the reaction Mo(PhEt)2* → Mo(cyclo[C(CHCH3)CHCHCHCHCH])(PhEt)* + H* on Mo(321) precovered with 5.4 CO per nm² (1.67 nm² cell, PhEt: ethylbenzene) was studied in harmonic transition-state theory on optB88-vdW//rev-vdW-DF2 (remark: the same calculation in rev-vdW-DF2 missed its lab check on clean surfaces' barriers; an adsorbate's ring lies on the surface, and has nearly left its metal; the barrier may be too low, as DFT didn't follow the whole path; may be too fast, as any rise to the separated fragments isn't counted), where its log10 of the forward rate constant in s⁻¹ (200 °C) equals 4.3, its log10 of the forward rate constant in s⁻¹ (300 °C) equals 5.6 and its log10 of the forward rate constant in s⁻¹ (400 °C) equals 6.6.
hydrogenation of the surface acac ligand to Hacac* by N2H4*, leaving NH2NH*, on Pt(111) (Hacac: acetylacetone (enol), acac: acetylacetonate) was studied in harmonic transition-state theory on r²SCAN+rVV10//rev-vdW-DF2 (remark: the same calculation in rev-vdW-DF2 missed its lab check on barriers; a lower minimum lies just before the saddle), where its log10 of the forward rate constant in s⁻¹ (200 °C, per site at unit coverages) equals 11.2, its log10 of the forward rate constant in s⁻¹ (300 °C, per site at unit coverages) equals 11.3 and its log10 of the forward rate constant in s⁻¹ (400 °C, per site at unit coverages) equals 11.3.